With PET-MAD-S 1.6 (machine-learned potential), we obtain for Cu₂InGaTe₄ (space group I4̄2m, tetragonal) (+1.5% biaxial strain in the (001) plane, other dimensions held) a lowest optical phonon at the zone centre (negative if imaginary) of 54.48 cm⁻¹.